Within HSE06 hybrid DFT, an O vacancy near the interface of amorphous HfO2 on amorphous In3GaZn2O8 (3.4 Å into the amorphous HfO2 from interface 2, at a site bonded to 4 Hf) (remark: one site in one model; shallow levels aren't counted; a lower structure may be missing) is found to have a stable charge across the gap of amorphous In3GaZn2O8 of 2 e.
near-interfacial V_O in an amorphous Al<sub>2</sub>O<sub>3</sub>/In<sub>3</sub>GaZn<sub>2</sub>O<sub>8</sub> bilayer, both layers amorphous (3.2 Å deep in the a-Al<sub>2</sub>O<sub>3</sub> layer measured from interface 2, bonded to 3 Al) was studied in TASK (remark: one site in one model; shallow levels aren't counted; a nearby site is lower; a lower state of another sort isn't counted; a lower structure may be missing), where its stable charge across the gap of amorphous In3GaZn2O8 equals 2 e.